Task: estimate the r²SCAN+SOC result for a neutral zinc-on-ruthenium antisite defect (ZnRu) in Hf2RuZn (space group P4/mmm) (32 atoms per supercell, pure elements as reference).
Answer: defect formation energy 1.23 eV

Q: What does PBEsol give for a neutral Ge interstitial in Ir3PtGe4 (space group Pm) (32-atom cell, from the pure elements)?
A: The defect formation energy is 2.93 eV.

Task: estimate the HSE06 result for a neutral native arsenic interstitial (As_i) in GaAl5As6 (space group P2) (24 atoms per supercell, pure elements as reference) (remark: doubtful: it includes the strain energy of another functional's geometry).
Answer: defect formation energy 3.84 eV

Q: What does SevenNet-0 (machine-learned potential) give for a neutral O interstitial in Hf4C3S (space group R-3m) (32-atom cell, from the pure elements)?
A: The defect formation energy is -0.78 eV.

Q: What does SG4 give for a neutral antimony-on-aluminum antisite defect (SbAl) (next to 4 P) in In3Al2P3Sb2 (space group Cm) (30 atoms per supercell, pure elements as reference)?
A: The defect formation energy is 1.39 eV.

Q: What does r²SCAN give for a neutral selenium vacancy defect (VSe) in a sheet of Ni5SiSe2 (32 atoms per supercell, pure elements as reference)?
A: The defect formation energy is 2.16 eV.

Q: What does LDA give for a neutral copper-on-zinc antisite defect (CuZn) in PdCuZn2 (space group P4/mmm) (32 atoms per supercell, pure elements as reference) (remark: doubtful: it includes the strain energy of another functional's geometry)?
A: The defect formation energy is 0.46 eV.

Task: estimate the r²SCAN+rVV10 result for a neutral barium vacancy defect (VBa) in BaCaZnTe3 (space group Cmcm) (36 atoms per supercell, pure elements as reference) (remark: doubtful: it includes the strain energy of another functional's geometry).
Answer: defect formation energy 6.30 eV

Q: What does r²SCAN give for neutral copper at an interstitial site (Cu_i) in YScIn2N4 (space group C2/m) (32 atoms per supercell, pure elements as reference)?
A: The defect formation energy is 4.83 eV.

Q: What does HSE06 give for a neutral native selenium interstitial (Se_i) in MnSe (space group I-4m2) (32-atom cell, Se-rich growth conditions) (remark: doubtful: it includes the strain energy of another functional's geometry)?
A: The defect formation energy is 3.05 eV.

Q: What does r²SCAN+D3(BJ) give for a neutral silver-on-tin antisite defect (AgSn) (site 5 of 5) in Au4AgCu2Sn5 (space group P3m1) (36 atoms per supercell, pure elements as reference) (remark: doubtful)?
A: The defect formation energy is 0.54 eV.

Task: estimate the HSE06 result for a neutral titanium vacancy defect (VTi) (site 1 of 2) in ZrTi4N2 (space group R-3m) (28 atoms per supercell, pure elements as reference) (remark: doubtful: it includes the strain energy of another functional's geometry).
Answer: defect formation energy 2.93 eV

Task: estimate the r²SCAN result for a neutral indium vacancy defect (VIn) (site 3 of 4) in In3As2Sb (space group Pmm2) (24 atoms per supercell, pure elements as reference).
Answer: defect formation energy 2.97 eV

Q: What does HSE06 give for a neutral Cu vacancy (site 1 of 4) in Au5Cu7 (space group C2/m) (36-atom cell, Cu-rich) (remark: doubtful: it includes the strain energy of another functional's geometry)?
A: The defect formation energy is 0.80 eV.

Q: What does r²SCAN give for a neutral sulfur vacancy defect (VS) (site 5 of 5) in TiSn3S5Se3 (space group P1) (24 atoms per supercell, pure elements as reference) (remark: doubtful: it includes the strain energy of another functional's geometry)?
A: The defect formation energy is 1.27 eV.

Task: estimate the r²SCAN+D3(BJ)+SOC result for a neutral Pt vacancy (site 1 of 4) in Sr3LaPt8 (space group Cm) (36-atom cell, from the pure elements) (remark: doubtful: it includes the strain energy of another functional's geometry).
Answer: defect formation energy 2.44 eV

Task: estimate the HSE06 result for neutral boron at an interstitial site (B_i) in CaPtGa (space group P-6m2) (36 atoms per supercell, pure elements as reference) (remark: doubtful: it includes the strain energy of another functional's geometry).
Answer: defect formation energy 0.88 eV

Q: What does PET-OMat-S (machine-learned potential) give for a neutral Br interstitial in HgBr2 (space group P-3m1) (27-atom cell, Br-rich) (remark: doubtful: it includes the strain energy of another functional's geometry)?
A: The defect formation energy is 1.54 eV.

Q: What does PET-OMat-S (machine-learned potential) give for a neutral germanium-on-gallium antisite defect (GeGa) in Fe5GaGe2 (space group I4/mmm) (32 atoms per supercell, pure elements as reference)?
A: The defect formation energy is 0.03 eV.

Task: estimate the HSE06 result for a neutral platinum-on-rhodium antisite defect (PtRh) (site 1 of 2) in RuRh2Pt (space group I-4m2) (32 atoms per supercell, pure elements as reference) (remark: doubtful: it includes the strain energy of another functional's geometry).
Answer: defect formation energy -0.15 eV

Task: estimate the LDA result for a neutral Al-on-As antisite (site 2 of 2) in Al2AsSb (space group Pmm2) (48-atom cell, from the pure elements) (remark: doubtful: it includes the strain energy of another functional's geometry).
Answer: defect formation energy 3.06 eV

Q: What does MACE-MPA-0+D3(BJ) (machine-learned potential) give for a neutral monovacancy (VI) (site 3 of 4) in I (space group C2) (24 atoms per supercell, pure elements as reference)?
A: The defect formation energy is 0.34 eV.

Task: estimate the HSE06 result for a neutral silicon vacancy defect (VSi) (site 3 of 5) in SnSi5C2Ge4 (space group P1) (24 atoms per supercell, pure elements as reference) (remark: doubtful: it includes the strain energy of another functional's geometry).
Answer: defect formation energy 1.84 eV

Q: What does r²SCAN give for a neutral gallium vacancy defect (VGa) (site 3 of 8) in Ga8P3As4Sb (space group Pm) (32 atoms per supercell, pure elements as reference) (remark: doubtful)?
A: The defect formation energy is 3.06 eV.